BaAl₂HfO₆ (P4/mmm, #123) was studied in MACE-MPA-0 (machine-learned potential) (remark: without LO-TO splitting), where its ω_max(Γ) equals 842 1/cm. MgRuNi₂C (P4/mmm, #123) was studied in GGA-PBEsol (remark: without LO-TO splitting), where its ω_max(Γ) equals 570 1/cm. Within GGA-PBEsol, KO3Br (P21/m) (on the lattice of KO3Cl) (remark: without LO-TO splitting) is found to have an ω_max(Γ) of 806 1/cm. Within GGA-PBEsol, CaCdOS (P63mc) (remark: without LO-TO splitting) is found to have an ω_max(Γ) of 539 1/cm. C₃H₆CrN₂O₆ (P2₁/m, #11) (at 2 GPa) was studied in r²SCAN+rVV10 (remark: without LO-TO splitting), where its ω_max(Γ) equals 3658 1/cm. Within PET-OMat-S (machine-learned potential), hcp Co (P6₃/mmc, #194) (remark: without LO-TO splitting) is found to have an ω_max(Γ) of 264 1/cm. W₆Ru₇ (R-3m, #166) was studied in GGA-PBEsol (remark: without LO-TO splitting), where its ω_max(Γ) equals 329 1/cm. Within GGA-PBEsol, V₄CrMo (Cmmm, #65) (remark: without LO-TO splitting) is found to have an ω_max(Γ) of 311 1/cm.